Q: What does r²SCAN+rVV10 give for butanal adsorbed on amorphous SiO2 with 4.1 F per nm² (molecular adsorption, coverage 0.69 nm⁻²) (remark: one small patch, and a learned potential made the glass; the surface is metastable, as it has a lower form; at best metastable, as a reacted form is lower in r2SCAN+rVV10)?
A: The Bader charge on the adsorbate (net, positive for electron loss) is 0.01 e and the adsorption-induced vacuum level shift is -0.27 eV.